Computed values

* Ag_5 on ML 1T-HfS2, lowest-energy 3D or upright configuration: r²SCAN+rVV10 minimum intra-cluster Ag-Ag bond length 2.65 Å, shortest adsorbate–S(surface) distance 2.45 Å, qB(cluster) 0.68 e, ms of the cluster (Hirshfeld, net) 0.0 μ_B, metal–support adhesion energy of the whole cluster, with the free cluster held in its adsorbed shape (positive if bound) 2.86 eV
* Ag4 cluster on Ag(111), lowest-energy 3D or upright configuration: r²SCAN+rVV10 minimum intra-cluster Ag-Ag bond length 2.72 Å, shortest adsorbate–Ag(surface) distance 2.76 Å, qB(cluster) 0.05 e, ms of the cluster (Hirshfeld, net) 0.0 μ_B, metal–support adhesion energy of the whole cluster, with the free cluster held in its adsorbed shape (positive if bound) 5.82 eV
* a 5-atom Ag cluster on bare TiC(100), lowest heaped or upright form: r²SCAN+rVV10 minimum intra-cluster Ag-Ag bond length 2.75 Å, shortest adsorbate–C(surface) distance 2.17 Å, qB(cluster) 0.17 e, ms of the cluster (Hirshfeld, net) 0.5 μ_B, metal–support adhesion energy of the whole cluster, with the free cluster held in its adsorbed shape (positive if bound) 5.82 eV
* Ag_2 on monolayer h-BN, minimum-energy surface-parallel geometry: r²SCAN+rVV10 minimum intra-cluster Ag-Ag bond length 2.54 Å, shortest adsorbate–B(surface) distance 2.79 Å, qB(cluster) 0.02 e, ms of the cluster (Hirshfeld, net) 0.0 μ_B, metal–support adhesion energy of the whole cluster, with the free cluster held in its adsorbed shape (positive if bound) 0.46 eV
* 4-atom Ag cluster on Ru(0001), with a full layer of H in fcc hollows, minimum-energy surface-parallel geometry: r²SCAN+rVV10 minimum intra-cluster Ag-Ag bond length 2.74 Å, shortest adsorbate–H(surface) distance 2.09 Å, qB(cluster) 0.59 e, ms of the cluster (Hirshfeld, net) 0.0 μ_B, metal–support adhesion energy of the whole cluster, with the free cluster held in its adsorbed shape (positive if bound) 4.44 eV
* a 3-atom Ag cluster on Si(111), with one CH3 on each top Si atom, lowest heaped or upright form: r²SCAN+rVV10 minimum intra-cluster Ag-Ag bond length 2.58 Å, shortest adsorbate–H(surface) distance 2.23 Å, qB(cluster) -0.02 e, ms of the cluster (Hirshfeld, net) 0.9 μ_B, metal–support adhesion energy of the whole cluster, with the free cluster held in its adsorbed shape (positive if bound) 0.65 eV
* 2-atom silver cluster supported on the bare (10-10) surface of wurtzite ZnO, minimum-energy surface-parallel geometry: r²SCAN+rVV10 minimum intra-cluster Ag-Ag bond length 2.63 Å, shortest adsorbate–O(surface) distance 2.33 Å, qB(cluster) 0.29 e, ms of the cluster (Hirshfeld, net) 0.0 μ_B, metal–support adhesion energy of the whole cluster, with the free cluster held in its adsorbed shape (positive if bound) 2.52 eV
* Ag_3/α-Al2O3(0001) (clean surface), minimum-energy surface-parallel geometry: r²SCAN+rVV10 (remark: the flat form isn't level) minimum intra-cluster Ag-Ag bond length 2.65 Å, shortest adsorbate–O(surface) distance 2.29 Å, qB(cluster) 0.03 e, ms of the cluster (Hirshfeld, net) 0.6 μ_B, metal–support adhesion energy of the whole cluster, with the free cluster held in its adsorbed shape (positive if bound) 2.53 eV
* a 3-atom Ag cluster on bare β-Si3N4(0001), lowest heaped or upright form: r²SCAN+rVV10 (remark: the surface is metastable, as it has a lower form) minimum intra-cluster Ag-Ag bond length 2.61 Å, shortest adsorbate–N(surface) distance 2.20 Å, qB(cluster) 0.38 e, ms of the cluster (Hirshfeld, net) 0.4 μ_B, metal–support adhesion energy of the whole cluster, with the free cluster held in its adsorbed shape (positive if bound) 3.81 eV
* clean distorted cubic TaN(100) surface with an adsorbed Ag_6 cluster, minimum-energy surface-parallel geometry: DFT-PBEsol (remark: a soft, vacancy-free slab, unlike the real crystal) minimum intra-cluster Ag-Ag bond length 2.72 Å, shortest adsorbate–N(surface) distance 2.60 Å, qB(cluster) -0.83 e, ms of the cluster (Hirshfeld, net) 0.0 μ_B, metal–support adhesion energy of the whole cluster, with the free cluster held in its adsorbed shape (positive if bound) 6.16 eV
* 3-atom Ag cluster on the Ti(0001) surface, minimum-energy surface-parallel geometry: DFT-PBEsol (remark: the program warned about an electronic state; the slab's magnetism may be an artefact) minimum intra-cluster Ag-Ag bond length 2.84 Å, shortest adsorbate–Ti(surface) distance 2.65 Å, ms of the cluster (Hirshfeld, net) 0.0 μ_B, metal–support adhesion energy of the whole cluster, with the free cluster held in its adsorbed shape (positive if bound) 7.44 eV
* Ag_2 supported on non-terminated Ge(100) with a p(2×2) buckled-dimer structure, minimum-energy surface-parallel geometry: r²SCAN+rVV10 minimum intra-cluster Ag-Ag bond length 2.74 Å, shortest adsorbate–Ge(surface) distance 2.57 Å, qB(cluster) 0.15 e, ms of the cluster (Hirshfeld, net) 0.0 μ_B, metal–support adhesion energy of the whole cluster, with the free cluster held in its adsorbed shape (positive if bound) 3.44 eV
* a 3-atom Ag cluster on Ir(111), lowest heaped or upright form: r²SCAN+rVV10 minimum intra-cluster Ag-Ag bond length 2.66 Å, shortest adsorbate–Ir(surface) distance 2.74 Å, qB(cluster) 0.32 e, ms of the cluster (Hirshfeld, net) 0.0 μ_B, metal–support adhesion energy of the whole cluster, with the free cluster held in its adsorbed shape (positive if bound) 5.07 eV
* monolayer MoS2 with an adsorbed Ag_3 cluster, minimum-energy surface-parallel geometry: r²SCAN+rVV10 minimum intra-cluster Ag-Ag bond length 2.62 Å, shortest adsorbate–S(surface) distance 2.58 Å, qB(cluster) 0.53 e, ms of the cluster (Hirshfeld, net) 0.3 μ_B, metal–support adhesion energy of the whole cluster, with the free cluster held in its adsorbed shape (positive if bound) 1.65 eV
* 6-atom Ag cluster on the Cu(111) surface, lowest-energy 3D or upright configuration: r²SCAN+rVV10 minimum intra-cluster Ag-Ag bond length 2.71 Å, shortest adsorbate–Cu(surface) distance 2.51 Å, qB(cluster) -0.12 e, ms of the cluster (Hirshfeld, net) 0.0 μ_B, metal–support adhesion energy of the whole cluster, with the free cluster held in its adsorbed shape (positive if bound) 8.17 eV
* Ag_3 cluster on the clean NiAl(110) surface, minimum-energy surface-parallel geometry: r²SCAN+rVV10 minimum intra-cluster Ag-Ag bond length 2.87 Å, shortest adsorbate–Ni(surface) distance 2.54 Å, qB(cluster) -0.61 e, ms of the cluster (Hirshfeld, net) 0.0 μ_B, metal–support adhesion energy of the whole cluster, with the free cluster held in its adsorbed shape (positive if bound) 6.32 eV
* Ag_2 cluster on the clean TiN(100) surface, lowest-energy 3D or upright configuration: r²SCAN+rVV10 minimum intra-cluster Ag-Ag bond length 2.53 Å, shortest adsorbate–N(surface) distance 2.18 Å, qB(cluster) -0.19 e, ms of the cluster (Hirshfeld, net) 0.0 μ_B, metal–support adhesion energy of the whole cluster, with the free cluster held in its adsorbed shape (positive if bound) 1.44 eV
* a 3-atom Ag cluster on bare InP(110), lowest flat-lying form: r²SCAN+rVV10 minimum intra-cluster Ag-Ag bond length 2.74 Å, shortest adsorbate–P(surface) distance 2.48 Å, qB(cluster) 0.14 e, ms of the cluster (Hirshfeld, net) 0.3 μ_B, metal–support adhesion energy of the whole cluster, with the free cluster held in its adsorbed shape (positive if bound) 4.53 eV
* 3-atom Ag cluster on the W(110) surface, lowest-energy 3D or upright configuration: r²SCAN+rVV10 (remark: the heaped form may be barely stable, or a saddle) minimum intra-cluster Ag-Ag bond length 2.66 Å, shortest adsorbate–W(surface) distance 2.70 Å, qB(cluster) -0.42 e, ms of the cluster (Hirshfeld, net) 0.0 μ_B, metal–support adhesion energy of the whole cluster, with the free cluster held in its adsorbed shape (positive if bound) 5.46 eV
* 2-atom Ag cluster on the Pt(111) surface, minimum-energy surface-parallel geometry: r²SCAN+rVV10 (remark: the program warned about an electronic state) minimum intra-cluster Ag-Ag bond length 2.83 Å, shortest adsorbate–Pt(surface) distance 2.71 Å, qB(cluster) 0.52 e, ms of the cluster (Hirshfeld, net) 0.0 μ_B, metal–support adhesion energy of the whole cluster, with the free cluster held in its adsorbed shape (positive if bound) 4.61 eV
* a 6-atom Ag cluster on graphene, lowest heaped or upright form: r²SCAN+rVV10 minimum intra-cluster Ag-Ag bond length 2.65 Å, shortest adsorbate–C(surface) distance 3.04 Å, qB(cluster) 0.07 e, ms of the cluster (Hirshfeld, net) 0.0 μ_B, metal–support adhesion energy of the whole cluster, with the free cluster held in its adsorbed shape (positive if bound) 1.11 eV
* supported Ag_2 cluster on SiC(0001) (4H polytype, one terminal H on every top Si site), lowest-energy 3D or upright configuration: r²SCAN+rVV10 minimum intra-cluster Ag-Ag bond length 2.54 Å, shortest adsorbate–H(surface) distance 2.13 Å, qB(cluster) -0.04 e, ms of the cluster (Hirshfeld, net) 0.0 μ_B, metal–support adhesion energy of the whole cluster, with the free cluster held in its adsorbed shape (positive if bound) 0.63 eV
* cluster of 2 Ag atoms on α-cristobalite SiO2(101) with 4.9 surface F per nm², lowest-energy 3D or upright configuration: r²SCAN+rVV10 minimum intra-cluster Ag-Ag bond length 2.52 Å, shortest adsorbate–O(surface) distance 2.63 Å, qB(cluster) 0.08 e, ms of the cluster (Hirshfeld, net) 0.0 μ_B, metal–support adhesion energy of the whole cluster, with the free cluster held in its adsorbed shape (positive if bound) 0.47 eV
* 5-atom Ag cluster on the Mo(110) surface, lowest-energy 3D or upright configuration: r²SCAN+rVV10 minimum intra-cluster Ag-Ag bond length 2.68 Å, shortest adsorbate–Mo(surface) distance 2.70 Å, qB(cluster) -0.89 e, ms of the cluster (Hirshfeld, net) 0.0 μ_B, metal–support adhesion energy of the whole cluster, with the free cluster held in its adsorbed shape (positive if bound) 9.02 eV